Simulation summary

DFT (r2SCAN) gives the (010) surface of YScInN3 (Pmmn) (11.8 Å film) a surface energy σ of 1.02 J/m². DFT (PBEsol) predicts that a cubic Ra₂CaWO₆(110) slab (Fm3̄m) (12.0 Å thick film) (remark: doubtful: the cell isn't fully relaxed) has a surface energy σ of 0.98 J/m². MACE-MPA-0 (machine-learned potential) predicts that a monoclinic NbWGe₄(110) slab (C2/m) (12.4 Å thick film) has a surface energy σ of 1.44 J/m². PET-OMat-S (machine-learned potential) gives a monoclinic RhCo(001) slab (P2/m) (12.6 Å thick film) a surface energy σ of 1.87 J/m². EAM (force field) gives the (001) surface of Ta5W6Mo (Immm) (6.8 Å film) a surface energy σ of 2.26 J/m². hybrid DFT (HSE06) gives a tetragonal SrPtGa₃(100) slab (I4mm) (8.7 Å thick film) (remark: doubtful: it includes the strain energy of another functional's geometry) a surface energy σ of 0.91 J/m². HSE03+SOC predicts that a hexagonal close-packed Sn(101̄1) slab (10.2 Å thick film) (remark: doubtful: it includes the strain energy of another functional's geometry) has a surface energy σ of 0.34 J/m². When Sn (I41/amd) is measured, the mean surface energy is 0.68 J/m² (polycrystal). BEEF-vdW gives a tetragonal MnAu₃(100) slab (I4/mmm) (6.0 Å thick film) (remark: doubtful: it includes the strain energy of another functional's geometry) a surface energy σ of 0.98 J/m². DFT (PBEsol) gives the (11-20) surface of Sc4GaGeC2 (P-6m2) (4.9 Å film) a surface energy σ of 1.59 J/m². r²SCAN+D3(BJ)-ATM predicts that a tetragonal Ti₂Mo₂Ru(110) slab (I4/mmm) (8.7 Å thick film) has a surface energy σ of 2.95 J/m². MACE-MPA-0 (machine-learned potential) predicts that a tetragonal Si₂C(110) slab (I4₁/amd) (8.0 Å thick film) has a surface energy σ of 2.06 J/m². PET-OMAD-S+D3(BJ) (machine-learned potential) predicts that the (010) surface of GaAl2PSb2 (Cm) (8.4 Å film) has a surface energy σ of 0.91 J/m².